Simulation summary

- SrLa2MnO6 [#62]: r2SCAN+U (remark: the magnetic order is undecided) magnetic moment per atom 0.0 μ_B/atom
- BiGaO3 [#15], (11-1) surface plane: r2SCAN surface formation energy 0.8 J/m2
- KYSn4S10 [#12]: r2SCAN+rVV10 mean atomic volume 26 Å3/atom
- Be3WN4 [#121]: r2SCAN bulk modulus B 195 GPa
- RhOSe [R-3m]: r2SCAN+rVV10 (remark: the magnetic order is undecided) magnetic moment per atom 0.1 μ_B/atom
- Bi2S6O21 [#2], (001) surface plane: r2SCAN+rVV10 IP 9.3 eV
- Li2AgSiO4 [I-42m]: r2SCAN mean atomic volume 11 Å3/atom
- MgB2O4 [#15], ion: Mg, by: vacancy, directions: 1: a search for hops corrected in HSE06 (with a learned potential, which alone relaxed some or all structures) (remark: here with no correction for the supercell's size) Mg vacancy migration barrier along the lowest-energy path (HSE06) 0.79 eV
- Sr2FeRuO6 [#12], (010) surface plane: r2SCAN IP 5.1 eV
- CrRuSbO7 [P1]: r2SCAN+U+rVV10 density ρ 5.82 g/cm³, energy relative to competing phases 45 meV per atom
- Fe2Rh3Si [P2/m]: r2SCAN maximum local moment m_max 3.18 μ_B, saturation magnetisation μ_0M_s 1.10 T, magnitude of the spin polarization at the Fermi level 14 %, energy of the lowest non-ferromagnetic order relative to the ferromagnetic state 13 meV per magnetic atom
- Y2Zn2Se5 [#8]: r2SCAN+rVV10 calculated band gap 1.6 eV